Calculated properties

freestanding (111)-oriented ZrO₂ thin film 5 cation layers thick, cut from the ferroelectric orthorhombic Pca2_1 phase, polar axis c, 1×2 cell, with 1 × (OH⁻ added on the positive face and H⁺ added on the negative face) per 92 Å² cell
functional: r2SCAN+rVV10
remark: not checked against measurements
ECoN in cation layer 1 (numbered from the positive face of the polarization): 5.8
ECoN in cation layer 2 (numbered from the positive face of the polarization): 6.7
ECoN in cation layer 3 (numbered from the positive face of the polarization): 6.7
ECoN in cation layer 4 (numbered from the positive face of the polarization): 6.7
ECoN in cation layer 5 (numbered from the positive face of the polarization): 5.8

freestanding (111)-oriented Hf₀.₅Zr₀.₅O₂ thin film 2 cation layers thick, cut from the ferroelectric orthorhombic Pca2_1 phase, polar axis c, Hf and Zr in alternate planes, with 1 × (OH⁻ added on the positive face and H⁺ added on the negative face) per 45 Å² cell
functional: r2SCAN+rVV10
remark: not checked against measurements
ECoN in cation layer 1 (numbered from the positive face of the polarization): 6.0
ECoN in cation layer 2 (numbered from the positive face of the polarization): 5.8

a free-standing (011) film of 6 cation layers cut from polar orthorhombic (Pca21) HfO2, polar axis c, bare
functional: r2SCAN+rVV10
remark: not checked against measurements; it may have no barrier to the lower form; only metastable
ECoN in cation layer 1 (numbered from the positive face of the polarization): 4.6
ECoN in cation layer 2 (numbered from the positive face of the polarization): 6.2
ECoN in cation layer 3 (numbered from the positive face of the polarization): 6.4
ECoN in cation layer 4 (numbered from the positive face of the polarization): 6.7
ECoN in cation layer 5 (numbered from the positive face of the polarization): 6.3
ECoN in cation layer 6 (numbered from the positive face of the polarization): 5.3